Calculated properties

- an N vacancy near the interface of HfO2 on GaN(0001), 4.1 Å into the GaN from interface 1, the Ga face, (0001), of GaN against HfO2, at a site bonded to 4 Ga: DFT-HSE06 (remark: one site in one model; shallow levels aren't counted) most stable defect charge state with the Fermi energy at the valence-band maximum of GaN 3 e, stable charge state for the Fermi level at the GaN conduction band minimum -1 e